First-principles data

compound; space group; functional; remark; energy of mixing from Li2ThGeSe4 and Li2ThGeS4 in the P2/m structure [meV/atom]
Li2ThGeSeS3; Pm; DFT-r2SCAN; doubtful: the cell and its end members may not have kept one structure; 7.005